Calculated properties

non-crystalline HfOF2, ligand transfer F* + AlCl(CH3)2 → Cl* + AlF(CH3)2, which hands Cl to a top Hf atom (originally bonded to 6 F), surface unit cell of 1.39 nm²
functional: r2SCAN+rVV10
remark: this method missed its lab check on barriers; a lower path may exist; one site of one small amorphous model; the barrier may be largely the molecule's release from another site
E_a from the adsorbed state: 1.05 eV
relative energy of the transition state, with the separated reactants as zero: -0.96 eV
transition-state energy relative to the adsorbed products: 1.21 eV
overall activation barrier including product desorption (maximum energy increase from any state to a subsequent one): 2.22 eV

Al2O3 on the As-terminated GaAs(001) surface, As atom (bonded to 1 As at 2.48 Å, 2 Ga at 2.49 to 2.57 Å and 1 Al at 2.72 Å; 2.5 Å from the defect's centre; 0.9 Å into the GaAs from the interface) at an As dangling bond (backed by two Ga and one Al) (charge +1; 1.0 Å into the GaAs from the interface) in a stack
functional: PBEsol ΔSCF on HSE06 geometries
remark: atoms' shifts narrowly missed their lab check; one small model of the interface
defect-induced shift in the As 3d binding energy of the same atom: 1.12 eV
initial-state term of ΔE_B(As 3d) relative to the same atom in the defect-free model: 1.14 eV
As 3d ΔBE, final-state part (with defect minus without, same atom): -0.02 eV

rhombohedral perovskite lanthanum aluminum oxide, vacancy–magnesium complex (V_O–Mg_Al), charge +1, atom: Al with 5 O at 1.77 to 1.87 Å, 2.1 Å from the defect
functional: r2SCAN
net Bader charge on Al in the ground state: 2.48 e
change in Al Bader charge relative to the perfect crystal: -0.04 e

bare Au(111), band of the rock of CH3 bonded to N (the 2nd highest in wavenumber of 4 such; one mode per cell) at the reacting site after the step SiMe3(NMe2) → SiMe3* + NMe2*, 1.2 nm² cell
functional: r2SCAN+rVV10
remark: such values missed their lab check in r2SCAN+rVV10; the real surface's full reconstruction is left out; the product may have lower forms
harmonic normal-mode frequency: 1120 cm-1
harmonic frequency with H replaced by D: 911 cm-1

GaN(10-10) with coadsorbed NH2 (one on each surface Ga) and H (one on each surface N), etch step *Ga + *NH2 + HF(g) + NH3(g) → *Ga-F + NH3(g) + NH3(g) (HF turning NH2 into NH3, with NH3 as the proton's relay), 0.99 nm² supercell
functional: r2SCAN+rVV10
remark: the saddle covers only a later part of the step
zero-point correction to the activation barrier (from an intermediate): 0.01 eV
ΔE_ZPE of the transition state vs. separated reactants: 0.24 eV

aqueous reaction in which the ClO⁻ anion oxidizes the silicon–germanium bond of the SiGe model cluster SiH2(OH)-GeH3, 3 additional explicit water molecules, 1 M etchant, single-step oxidation
functional: DLPNO-CCSD(T)/CBS//B3LYP-D4 plus ωB97M-V/SMD solvation
remark: this method missed its lab check
complexation free energy at 25 °C (reactant complex minus separated reactants): 19.3 kJ mol⁻¹
Gibbs energy of the transition state relative to the separated reactants (Si-O forms, Ge-O forms, Si-Ge breaks and O-Cl breaks, 25 °C): 38.1 kJ/mol
G(product complex) − G(separated reactants) at 25 °C: -424.5 kJ mol⁻¹

a single Ni adatom on W(211)
functional: transition-state theory on PBEsol
remark: the same calculation in r2SCAN+rVV10 missed its lab check on barriers; the search for paths was incomplete
per-path rate constant for hopping in the direction with the second-lowest barrier at 25 °C: 4.3e-10 s⁻¹
per-path rate constant for hopping in the direction with the second-lowest barrier at 100 °C: 1e-05 s⁻¹
per-path rate constant for hopping in the direction with the second-lowest barrier at 250 °C: 0.99 s⁻¹
per-path rate constant for hopping in the direction with the second-lowest barrier at 400 °C: 570 s⁻¹

the reaction Ni(PF3)2* → Ni(PF3)* + PF3* on Al-terminated Ni2Al3(10-11)
functional: harmonic transition-state theory on rev-vdW-DF2
remark: this method missed its lab check on barriers
log10 of the rate constant of the forward reaction in s⁻¹ at 200 °C: 1.4
log10 of the rate constant of the forward reaction in s⁻¹ at 300 °C: 3.4
log10 of the rate constant of the forward reaction in s⁻¹ at 400 °C: 4.8

CoSi2 (Fm-3m), dissolved Pd, rich limits set by the pure elements or spontaneous vacancies, ignoring other compounds
functional: PBEsol on r2SCAN geometries
remark: the same calculation in r2SCAN missed its lab check; this route is in doubt
Co-rich equilibrium activation enthalpy of diffusion via V_Si, with its most stable site as the zero of energy: 3.42 eV
equilibrium activation energy Q for diffusion via Si vacancies in the Si-rich limit, measured from its lowest-energy site: 5.96 eV

Si(100)-(2×1), with one NH2 and one H on each dimer, and every NH2 on the same side of the row, surface Si atom (bonded to 3 Si, and to F of the adsorbate; 2.8 Å below the adsorbate-free surface's top heavy atom) beside reacted NF3 (split into N (on Si) and 3 × F (on Si)), coverage 0.85 per nm²
functional: r2SCAN ΔSCF on r2SCAN+rVV10 geometries
remark: other products may be lower
E_B(Si 2p3/2) (adsorbate-free surface E_vac = 0, calibrated to one experimental line): 104.33 eV
Si 2p3/2 core-level shift with respect to the substrate line: 1.08 eV
Si 2p3/2 core-level shift excluding final-state screening, relative to the same line of the substrate: 0.78 eV
final-state contribution to the Si 2p3/2 core-level shift relative to the substrate peak: 0.30 eV

decomposition of surface-bound CH2CO to surface-bound CH2C and oxygen adatom on Ir(100)
functional: rev-vdW-DF2
remark: not checked against measurements
reaction energy relative to isolated adsorbed species, without coadsorbate interactions: 0.18 eV

SiH3N(CH3)2* → SiH2N(CH3)2* + H* on Cl-precovered Co/Si-terminated CoSi(100) (8.5 Cl/nm²), 1.17 nm² surface supercell
functional: optB88-vdW//rev-vdW-DF2
remark: the same calculation in rev-vdW-DF2 missed its lab check on clean surfaces' barriers; the surface itself rearranges; the layer rearranges into a higher form than its reference, and a lower one may exist; any barrier to entering the layer is left out
TS energy vs. gas-phase reactant: 0.42 eV

amorphous In-Zn-O with In:Zn = 5:1, In atom (bonded to 5 O; 3.41 Å from the defect) at interstitial H (charge -1; as a hydroxyl; nearest metals Zn at 2.2 Å, In at 2.3 Å, In at 2.6 Å, In at 2.8 Å and In at 3.4 Å)
functional: HSE06 on r2SCAN geometries
remark: such values missed their lab check, which had only other elements; a learned potential made the glass; it may ionize in a larger cell; metals trap two of the electrons, and in HSE06 such forms are almost never as stable as charge +1
¹¹⁵In nuclear quadrupole coupling constant (C_Q): -68 MHz

interstitial O atom near the interface of Al2O3 with GaN(0001), depth 3.8 Å in a-Al2O3 from interface 1 (Ga-face GaN (0001) against Al2O3), coordinated by 2 Al and 1 O at q = 0, by 3 Al at q = -2
functional: r2SCAN
remark: one site in one model; a metastable level in HSE06; the same calculation in HSE06 missed its lab check
E_t − E_v (0/-1), GaN: 0.57 eV
E_t − E_v (-1/-2), GaN: 0.45 eV

the reaction Ru(CH2CHCHCH2)(PhEt)* → Ru(CH2CHCHCH2)* + PhEt* on Ru(0001) precovered with 5.0 O per nm², 1.59 nm² cell, PhEt: ethylbenzene
functional: r2SCAN+rVV10//rev-vdW-DF2
remark: the same calculation in rev-vdW-DF2 missed its lab check on clean surfaces' barriers; a pose with a barely broken bond is lower; an adsorbed state may be short-lived
activation energy from the adsorbed reactant: 0.18 eV

SiH4* → SiH3* + H* step on Si-terminated NbSi2(10-12) at a N(CH3)2 precoverage of 3.9 nm⁻², 1.53 nm² surface supercell
functional: RPBE//rev-vdW-DF2
remark: the layer rearranges into a higher form than its reference, and a lower one may exist; it may split as it lands; the reactant is unbound in this method, so this means little
activation energy from the adsorbed reactant: 0.01 eV